DFT results

## rebonded SB steps on clean Si(001)-(2×1), reaction AsH2C(CH3)3(g) → AsHC(CH3)3* + H* (dissociative adsorption) at the two atoms of the upper terrace's last dimer (bare Si and bare Si), 4.73 nm² surface cell
r2SCAN+rVV10 results
remark: not checked against measurements; a bare dimer is flat rather than buckled in some state; other bonds change too; the steps were kept buckled, though a level form with spins is lower in some methods
ΔE_ads before reaction (negative if bound): -1.64 eV

## α-cristobalite SiO₂(101) terminated by 4.9 non-geminal single silanol groups per nm², reaction O-Hf(C5H5)(NMe2)2* + H2 → O-HfH(C5H5)(NMe2)* + HNMe2 (co-reactant's ligand exchange; following O-H* + HfCp(NMe2)3 → O-Hf(C5H5)(NMe2)2* + HNMe2; the grafted Hf is bonded to one O of the surface), 1.63 nm² surface cell
rev-vdW-DF2//r2SCAN+rVV10 results
remark: not checked against measurements
ΔE_ads before reaction (negative if bound): -0.04 eV

## 2×1-reconstructed Si₀.₅Ge₀.₅(100) surface, one H per dimer atom, etch step H2O2(g) → H2O (near the surface, with no covalent bond to it) + O (on its neighbour Ge and the site's own Si), with the surface's Ge-Si parted (the first reaction of H2O2 near the Si-Ge dimer bond of (*Ge)2(*GeH)SiH), Si site with initial d(Si–H) = 1.49 Å and d(Si–Ge) = 2.38, 2.39, 2.44 Å, 1.22 nm² supercell
HSE06-D3(BJ)//r2SCAN+rVV10 results
remark: not checked against measurements; one random arrangement of the alloy
adsorption energy of the reactant in the initial state, negative when bound: -0.22 eV
energy change from the separated reactants to the product: -4.06 eV